TaMo8 (I4/mmm), tungsten replacing molybdenum (next to 6 Mo and 2 Ta), 1/24 substitution by r2SCAN -> lattice parameter a 9.502 Å, cell parameter along the c axis 3.167 Å, average nearest-neighbor distance at the 8-coordinate dopant site 2.742 Å, relative change in volume per atom 0.056 %
Y5Sc3As8 (R-3m) by PBEsol -> mean atomic volume 22.3 Å³ per atom
Na2TlPO4 (I-42m), (100) face, slab thickness = 8.4 Å by MACE-MPA-0 (machine-learned potential) -> surface energy γ 0.54 J/m2
Zr4NbGa3 (I4/mcm) by MACE-MPA-0 (machine-learned potential) -> compression modulus 106 GPa
MoCo5 (P-62m), (10-10) face, slab thickness = 15.1 Å by HSEsol -> magnetization M 1.53 μB per atom
Ti4NiAgAl6 (Imm2) by optB86b-vdW -> mean density of states in a window of roughly ±0.4 eV centred on EF 0.705 states/eV per atom
Fe5Pt4Pd (P2/m) by PBEsol -> E_form -0.17 eV per atom
In3As2Sb (P63mc), neutral antimony vacancy, simulation box of 36 atoms by PBEsol (remark: doubtful: the moment doesn't fit the electron count, so bands are partly filled on this k-mesh) -> net spin magnetic moment per cell 0.712 μB, largest atomic spin magnetic moment 0.062 μB
W6Mo (I4/mmm), (100) face, slab thickness = 7.9 Å by TASK -> theoretical energy gap 0.00 eV
Zr2IrCo (Cmcm) by MACE-MPA-0 (machine-learned potential) -> mean atomic volume 17.7 Å³ per atom
IrBiTe (P213), (001) surface, 13.0 Å film by HSE06 -> ionization energy 4.90 eV
W2NiP3 (C2/m) by HSE06 -> theoretical energy gap 0.00 eV
Ti3Ir2NiGa3 (P-62m), (10-10) face, slab thickness = 6.1 Å by HSE06 -> theoretical energy gap 0.00 eV
KTe3O6F (R-3), neutral fluorine vacancy, simulation box of 44 atoms by PBEsol (remark: doubtful: the moment doesn't fit the electron count, so bands are partly filled on this k-mesh) -> theoretical widest gap in the density of states around EF 2.060 eV, theoretical energy gap between occupied and unoccupied states 0.000 eV
ordered Cd0.4Hg0.6S0.4Te0.6 (R3m) by SevenNet-0 (machine-learned potential) (remark: without LO-TO splitting) -> highest phonon wavenumber at q = 0 (without LO–TO splitting) 253 cm⁻¹
CoCu8 (I4/mmm) by vdW-DF-C09 (remark: doubtful: it includes the strain energy of another functional's geometry) -> E_form 0.08 eV per atom
MnRuCoSn (F-43m) by PBEsol+SOC -> magnetization M 1.02 μB per atom
CrSeI (Pmmn), sheet, 2 layers by r²SCAN+rVV10 -> average distance from each atom to its closest neighbor 2.593 Å, distance between the outermost atomic planes 14.78 Å, mean layer spacing 8.743 Å
zinc-blende ZnSe (F-43m), Rh substituting for Zn, 1 in 16 by LDA -> net spin magnetic moment per cell 2.999 μB, largest atomic spin magnetic moment 1.548 μB
BaSrAl4O8 (Imm2), neutral H interstitial, 28-atom cell, from the pure elements by AM05 (remark: doubtful: it includes the strain energy of another functional's geometry) -> E_form 2.71 eV
BaPt4Si4 (I4/m) by LDA -> theoretical energy gap 0.00 eV
Zr2Ru3NiSiGe2 (Pm) by r2SCAN -> mean density of states in a window of roughly ±0.4 eV centred on EF 0.597 states/eV per atom, shear modulus (VRH average) 59.32 GPa, VRH Young's modulus 160.7 GPa, Poisson's ratio (Voigt–Reuss–Hill average) 0.355, longitudinal wave speed cL in a polycrystal 5.533 km/s, vt (polycrystal) 2.626 km/s
zinc-blende CdSe (F-43m), (110) face, slab thickness = 10.8 Å by r²SCAN+rVV10 -> theoretical minimum direct band gap 1.603 eV; vs measured: bulk CdSe (sphalerite, F-43m): band gap = 1.7 eV (300 K, direct)
ScHfGe4 (Amm2), (110) face, slab thickness = 8.0 Å by r2SCAN -> surface energy γ 1.30 J/m2